Calculated properties

NbS2ICl in P-1
functional: r²SCAN+rVV10
calculated band gap energy E$_{g}$ of the free-standing monolayer: 1.78 eV
calculated smallest direct gap of the isolated layer: 1.87 eV
calculated monolayer bandgap with SOC: 1.76 eV